Computed values

Oxygen-site nitrogen complexed with an oxygen-site vacancy in rutile germanium dioxide [P4₂/mnm] (charge 0, spin 1/2, about C2v symmetry, nucleus: Ge with 1 N at 1.88 Å and 5 O at 1.90 to 1.98 Å, 6.25 Å from the atom with the most spin) was studied in DD-PBE0 on HSE06 geometries (remark: this charge is never the stable one), where its ⁷³Ge NQCC (eQV_zz/h) equals -15.5 MHz and its Voronoi atomic spin population ρ equals 0.025 electrons. Within DD-PBE0 on HSE06 geometries, yttrium-site germanium complexed with yttrium-site germanium in cubic yttrium oxide [Ia3̄] (charge -1, spin 1/2, on the Y site with 6 O at a mean 2.28 Å and the Y site with 6 O at a mean 2.28 Å, about C1 symmetry, nucleus: Ge with 3 O at 1.92 to 2.03 Å, part of the defect, 3.73 Å from the atom with the most spin) (remark: this charge is never the stable one) is found to have a ⁷³Ge NQCC (eQV_zz/h) of 64.3 MHz and a Voronoi atomic spin population ρ of 0.001 electrons. Ge on C's site next to O on C's site in C [Fd-3m] (charge +1, spin 1/2, about Cs symmetry, nucleus: Ge with 1 O at 1.77 Å and 3 C at 1.77 to 1.78 Å, part of the defect, 2.73 Å from the atom with the most spin) was studied in DD-PBE0 on HSE06 geometries, where its ⁷³Ge NQCC (eQV_zz/h) equals -154 MHz and its Voronoi atomic spin population ρ equals 0.009 electrons. Cl on O's site next to Ge on Zr's site in monoclinic ZrO2 [P21/c] (charge 0, spin 1/2, on the O site with 3 Zr at a mean 2.09 Å, about C1 symmetry, nucleus: Ge with 4 O at 1.82 to 2.16 Å and 1 Cl at 2.43 Å, part of the defect and with the most spin) was studied in DD-PBE0 on HSE06 geometries (remark: this charge is never the stable one; the sign means little, as η is near 1), where its ⁷³Ge NQCC (eQV_zz/h) equals -30.8 MHz. Lanthanum-site germanium complexed with lanthanum-site germanium in A-lanthanum oxide (charge +1, spin 1/2, about C1 symmetry, nucleus: Ge with 4 O at 1.75 to 1.79 Å, part of the defect, 3.76 Å from the atom with the most spin) was studied in PBEsol on HSE06 geometries (remark: this charge is never the stable one), where its ⁷³Ge NQCC (eQV_zz/h) equals -18.9 MHz and its Voronoi atomic spin population ρ equals 0.002 electrons.